Simulation summary

Task: estimate the r²SCAN+U result for LaW4O12 (Im-3m).
Answer: average Bader volume of La 16.7 Å³, average Bader volume of W 9.2 Å³ and average Bader volume of O 14.0 Å³

Q: What does r2SCAN give for HfTi2Ru3 (P4/mmm)?
A: The average Bader volume of Hf is 12.4 Å³, the average Bader volume of Ti is 9.3 Å³ and the average Bader volume of Ru is 20.1 Å³.